Compound	Space group	Case	Functional	Remark	Result
Al4Ga2Te3Se3	-	sheet	HSEsol	doubtful	electron affinity 3.5 eV
InGaAlAs3	P3m1	(11-20) surface, 8.2 Å film	HSE06@PBE	-	ionization potential 5.5 eV
SrFI	-	ultrathin sheet	PBE	-	electron affinity 2.2 eV
B1 LiCl	-	(110) surface, 3.6-Å-thick slab	HSE06	-	electron affinity 1.5 eV